Simulation summary

compound & symmetry & theory & remark & ΔE$_{mix}$ vs. Pm Ge$_8$SSe$_5$Te$_2$ and Pm Sn$_8$SSe$_5$Te$_2$ [meV/atom] \\
\hline
ordered Sn$_{0.5}$Ge$_{0.5}$S$_{0.125}$Se$_{0.625}$Te$_{0.25}$ & Pm & DFT-LDA & doubtful: it includes the strain energy of another functional's geometry & 17.91 \\